First-principles data

pristine Pt(111), surface Pt atom (bonded to 9 Pt, and to F of the adsorbate; level with the adsorbate-free surface's top heavy atom) beside the adsorbed product of the step MoF6 → MoF5* + F*, coverage = 0.94/nm2
functional: PBEsol ΔSCF on r2SCAN+rVV10 geometries
remark: its lab check passed, but had no case like this; the program warned about the relaxation's electronic state; the product may have lower forms
Pt 4f7/2 core-level binding energy relative to EF (calibrated against one experimental peak): 71.43 eV
XPS chemical shift of Pt 4f7/2 from the substrate component: 0.37 eV